{"compound": "BeTe(110) on a cubic ZnS(110) substrate", "method": "r2SCAN+rVV10", "ideal work of adhesion [J/m^2]": 1.36, "shortest cross-interface distance d_min [Å]": 2.08, "interfacial dipole [eV]": 0.14}
{"compound": "P in place of Si at the interface of NiSi(100) on Si(111)", "system": "0.65×10¹⁴ per cm²", "method": "r2SCAN meta-GGA", "remark": "the contact is strongly strained; the reference site may not be converged; an idealized interface; this method failed its lab check", "dopant segregation energy (interface minus Si bulk) [eV]": -0.64, "E_seg (relative to bulk NiSi) [eV]": -0.48}
{"compound": "largely disordered Tl₃Hf on top of a-ZrO₂", "method": "r2SCAN with HSE06 band edges", "remark": "a learned potential made the glass; doubtful", "EF − Ev at the interface [eV]": 4.259}
{"compound": "I4/mmm Bi2O2Te(101) on R3m InSe(0001)", "method": "r2SCAN+rVV10 with HSE06 band edges", "hole barrier from Bi₂O₂Te into InSe [eV]": 1.10}
{"compound": "NbPd₃(001) on a CaZnF₄(001) substrate", "method": "r2SCAN+rVV10", "remark": "this method failed a lab check: work of separation", "ideal work of separation (W_sep) [J/m^2]": 2.01}
{"compound": "Bi in place of Si at the interface of CoSi2(111) on Si(111), type A", "system": "1.95×10¹⁴ per cm²", "method": "r2SCAN meta-GGA", "remark": "the contact is strongly strained; an idealized interface; this method failed its lab check", "relative energy when substituting for Si in the bulk-like region of Si (main interface site = 0) [eV]": 0.49, "relative energy ΔE (Si site, Si atomic layer 6, main interface site = 0) [eV]": 0.41, "energy difference ΔE (substitutional site in the 3rd Si atomic plane minus main interfacial site) [eV]": 0.17, "E_rel (substitutional, Si atomic layer 2, main interface site = 0) [eV]": 0.06, "substitutional impurity energy in the first atomic plane of silicon, referenced to the principal interfacial site [eV]": 0.00, "ΔE (substituting for Si in bulk CoSi₂, relative to the main interface site) [eV]": 1.65}
{"compound": "largely disordered AlPt on top of a-ZrO₂", "method": "r2SCAN with HSE06 band edges", "remark": "a learned potential made the glass; doubtful", "EF − Ev at the interface [eV]": 3.846}
{"compound": "RuB₂(110) on an AgLaOS(001) substrate", "method": "r2SCAN+rVV10", "shortest film–substrate distance [Å]": 2.12, "interfacial dipole [eV]": 1.05}
{"compound": "AlPSb (31.25% Sb)–AlGaAs (87.5% Al) heterointerface, (001) orientation, at the in-plane lattice constant of AlAs₀.₅P₀.₅", "method": "HSE06+SOC", "electron barrier from AlP₀.₆₈₇₅Sb₀.₃₁₂₅ into Al₀.₈₇₅Ga₀.₁₂₅As [eV]": 0.219, "hole barrier from AlP₀.₆₈₇₅Sb₀.₃₁₂₅ into Al₀.₈₇₅Ga₀.₁₂₅As [eV]": 0.402, "theoretical energy gap of AlP₀.₆₈₇₅Sb₀.₃₁₂₅ [eV]": 1.205, "theoretical energy gap of Al₀.₈₇₅Ga₀.₁₂₅As [eV]": 1.826}
{"compound": "TiN(001) on BaO-ended BaZrO3(001) (cubic perovskite structure)", "method": "r2SCAN+rVV10", "remark": "this method failed a lab check: a work of adhesion's change between two substrates", "separation work [J/m^2]": 0.65, "work of adhesion (capped at twice the metal surface energy) [J/m^2]": 0.65, "angle of contact [degrees]": 129}
{"compound": "B substituting for Ge or Si at the Si₀.₇₅Ge₀.₂₅/Si(001) heterointerface", "system": "1.69×10¹⁴ per cm²", "method": "HSE06 hybrid DFT", "remark": "the alloy is an ordered stand-in", "relative energy when substituting for Si in the bulk-like region of Si (main interface site = 0) [eV]": 0.11, "substitutional impurity energy in the first atomic plane of silicon, referenced to the principal interfacial site [eV]": 0.04, "solute energy relative to the main interface site (substituted for Si, second atomic layer on the Si₀.₇₅Ge₀.₂₅ side) [eV]": 0.00, "ΔE (substituting for Si in bulk Si₀.₇₅Ge₀.₂₅, relative to the main interface site) [eV]": -0.03}
{"compound": "Cu₂WS₄(001) deposited on Ag₂BaS₂(0001)", "method": "r2SCAN+rVV10 with HSE06 band edges", "hole barrier from Cu₂WS₄ into Ag₂BaS₂ [eV]": -1.01, "electron barrier from Ag₂BaS₂ into Cu₂WS₄ [eV]": -0.70}